First-principles data

## PbSnMgSe3 (space group Imm2)
LDA results
remark: doubtful
hole effective mass mh* harmonically averaged over directions: 0.185 m0

## FePt2Mn (space group Pmmm)
vdW-DF-cx results
remark: not the ground state
cell volume per atom: 14.0 A^3/atom

## Ni2AgCuIn2 (space group P-6m2)
PET-OMat-S (machine-learned potential) results
ΔEf: 0.11 eV per atom

## PbSn2S3 (space group P-3m1), -1.5% uniaxial strain along [1-100]
MACE-MPA-0 (machine-learned potential) results
cell volume per atom: 25.7 A^3/atom